{"compound": "IrTa(PO4)3", "space_group": "P1, #1", "method": "r²SCAN", "energy above hull [meV/atom]": 6, "cohesive energy [eV/atom]": 5.71, "density [g/cm³]": 4.80, "formation energy with spin-orbit coupling [eV/atom]": -2.234, "cohesive energy with spin-orbit coupling [eV/atom]": 5.65}
{"compound": "LaCuTe2", "space_group": "P-421m, #113", "method": "r²SCAN with spin–orbit coupling", "valence spin splitting [meV]": 41, "conduction spin splitting [meV]": 0.00, "conduction spin splitting coefficient α [eV Å]": 0.06}
{"compound": "Li2Mg6Au", "space_group": "P-3m1, #164", "method": "r²SCAN", "electrons per atom (filled shells, Au 5d)": 9.8, "band centre from the Fermi level (filled shells, Au 5d) [eV]": -4.96}
{"compound": "Cs3TlMn2Br8", "space_group": "P-3m1, #164", "method": "r²SCAN+U+rVV10", "volume [Å³ per atom]": 39.2}
{"compound": "Sc3Zr", "space_group": "P-6m2, #187", "method": "r²SCAN", "interband ε2 (3 eV)": 11, "interband ε2 (5 eV)": 4.2}
{"compound": "NbNiZn", "space_group": "Pmma, #51", "method": "r²SCAN", "electrons per atom (filled shells, Nb 4d)": 4.6, "band centre from the Fermi level (filled shells, Nb 4d) [eV]": -2.50, "electrons per atom (filled shells, Ni 3d)": 8.8, "band centre from the Fermi level (filled shells, Ni 3d) [eV]": -2.23, "electrons per atom (filled shells, Zn 3d)": 9.9, "band centre from the Fermi level (filled shells, Zn 3d) [eV]": -7.66}
{"compound": "Mg8RhGa2", "space_group": "C2/m", "method": "r²SCAN", "permittivity at 633 nm (ε1)": -12, "permittivity at 633 nm (ε2)": 28}
{"compound": "LaRh4Ga6", "space_group": "P-6m2, #187", "method": "r²SCAN", "permittivity at 633 nm (ε1)": -6.3, "permittivity at 633 nm (ε2)": 20}
{"compound": "In2Se3", "space_group": "R-3", "method": "r²SCAN+rVV10 shifted to the HSE06 gap", "refractive index at 589 nm (across c)": 3.59, "refractive index at 589 nm (along c)": 3.63}
{"compound": "SmPd2Si", "space_group": "Pnma", "method": "r²SCAN", "states at the Fermi level [per eV per atom]": 0.39}
{"compound": "montebrasite (LiAl(PO4)(OH))", "method": "r²SCAN", "mean electron mass [electron masses]": 0.52}
{"compound": "Tl6Se2S", "space_group": "C2/m, #12", "method": "r²SCAN+rVV10", "volume [Å³ per atom]": 30.2}
{"compound": "V6PdPt", "space_group": "Pm-3, #200", "method": "r²SCAN", "mean Bader basin volume (V) [Å³]": 11.2, "mean Bader basin volume (Pd) [Å³]": 20.2, "mean Bader basin volume (Pt) [Å³]": 22.6}
{"compound": "SrCaCuSi3", "space_group": "Fmmm, #69", "method": "r²SCAN", "absorption of a small sphere in water (400 to 700 nm) [μm²/μm³]": 10, "absorption of a small sphere in water (700 to 1350 nm) [μm²/μm³]": 6.2}
{"compound": "BaSrOSe", "space_group": "Pca21", "method": "r²SCAN+rVV10", "electron density of states mass [m_e]": 0.39, "effective density of conduction states at 300 K [per cm³]": 6.1e+18, "distance to the next conduction band [eV]": 0.12, "hole mass [m_e]": 0.83, "hole density of states mass [m_e]": 2.1, "effective density of valence states at 300 K [per cm³]": 7.9e+19}
{"compound": "SrLa2Pd2", "space_group": "P4/mbm", "method": "r²SCAN", "remark": "metallic, and in good metals electrons carry most of the heat", "bulk over shear modulus": 6.76, "longitudinal sound speed [km/s]": 2.97, "transverse sound speed [km/s]": 1.04, "mean sound speed [km/s]": 1.19, "Debye temperature [K]": 116, "minimum lattice thermal conductivity [W/(m K)]": 0.30}